Simulation summary

Calculations on tetragonal ordered Na3OBr0.5I0.5 (space group P4/mmm) with PBE+D3(BJ) yield a V/N of 19.3 Å3/atom.

Calculations on B1 InN with r²SCAN yield a Poisson's ratio νH in the Hill approximation of 0.260, a longitudinal sound velocity vl (polycrystalline) of 6.229 km/s, a shear sound speed (polycrystalline) of 3.550 km/s and a Debye temperature ΘD from the average sound velocity of 503.8 K. In experiments on InN (P63mc), the Debye temperature is 674 K (300 K).

Calculations on trigonal Bi2Sb2SnTe7 (space group P-3m1) (P = 0.5 GPa) with PW91 (remark: doubtful: the gap is so narrow that the bands may be crossed or inverted) yield a calculated Eg (direct) of 0.112 eV.

Calculations on trigonal C3Ge2Si4Zr (space group P3m1) with rev-vdW-DF2 yield a formation energy per atom of 0.04 eV/atom.